Simulation summary

Sc2O2S (space group P-3m1) by DFT (PBEsol) -> average electron effective mass 0.78 m0
Al2S2Te (space group I4_1md) by DFT (PBEsol) -> average electron effective mass 0.37 m0
LiBSiS4 (space group I-4) by DFT (r2SCAN) -> average electron effective mass 0.48 m0
HfSiC2 (space group P3m1) by mBJ -> average electron effective mass 0.42 m0
Na2TeCl4I2 (space group I4/m) by DFT (PBEsol) (remark: doubtful) -> average electron effective mass 0.11 m0
Sr3ZnO4 (space group Cmmm) by DFT (PBEsol) -> average electron effective mass 0.30 m0
ordered MgSn0.5Ge0.5As2 (space group I-4) by TM -> average electron effective mass 0.09 m0
MgZnSe2 (space group R3m) by DFT (PBEsol) -> average electron effective mass 0.12 m0